Calculated properties

substitutional Cu on Ru sites at the RuAl(110)/O-terminated α-quartz SiO2(0001) coincidence interface, solute on an Ru site 2.5 Å from the interface, one per 1.26 nm², 10:6 cell match, 0° rotation, SiO2 strain 1.1% and -1% by r2SCAN (remark: not checked against measurements; an idealized interface, with no sites tried inside the SiO2; the partner has distorted; may not be fully relaxed; the host has moments that may be an artifact; the interface was relaxed in a higher electronic state) -> ΔE_seg from a substitutional site in bulk RuAl (negative = attractive) -0.12 eV
an O vacancy near the interface of amorphous Al2O3 on monolayer MoS2, 1.5 Å into the amorphous Al2O3 from interface 1, at a site bonded to 3 Al by TASK (remark: one site in one model; one charge is only metastable; includes a wider rearrangement of the stack; not converged with the cell's size; a lower structure may be missing; the same calculation in HSE06 missed its lab check) -> CTL (+2/0) referenced to the VBM of single-layer MoS2 3.15 eV
a layer of atomic O on the Ru(10-10) surface, 4.3 O atoms/nm² by rev-vdW-DF2 (remark: this method missed its lab check on pure metals) -> layer adsorption energy per O atom, referenced to H2O(g) minus H2(g), exothermic negative -0.45 eV
distorted form of the adsorbate-free c-TaN(100) surface, surface Ta atom (bonded to 5 N, and to C of the adsorbate; 0.6 Å below the adsorbate-free surface's top heavy atom) beside intact adsorbed CF3COOH, coverage = 0.65/nm2 by RPBE ΔSCF on r2SCAN+rVV10 geometries (remark: its lab check passed, but had no case like this; the thin slab distorts; the surface is metastable, as it has a lower form; the slab is probably too thin, so it may be 0.4 eV off) -> Ta 4f7/2 CLS relative to the substrate component -0.50 eV